Simulation summary

At the rev-vdW-DF2 level, the reaction Zn(iPr-amd)* → Zn* + iPr-amd* on Co(0001) (iPr-amd: N,N'-diisopropylacetamidinate) shows a Zn-N distance in the transition state (breaking bond) of 2.48 Å, a magnitude of the transition state's imaginary frequency (rigid slab) of 37 cm-1, a net Bader charge on the adsorbate in the transition state of -0.43 e and a zero-point correction to the forward barrier of -0.03 eV.